DFT results

| formula | system | theory | remark | transition level above valence band of amorphous InGaZnO4 (+2/+1) [eV] |
|---|---|---|---|---|
| O vacancy plus added NH near the interface between amorphous Al2O3 and the amorphous InGaZnO4 beneath it | 1.5 angstroms inside the InGaZnO4 (amorphous) from interface 1 | HISS | one site in one model; one charge is only metastable; the glass itself may hold the carrier; the same calculation in HSE06 missed its lab check | 3.63 |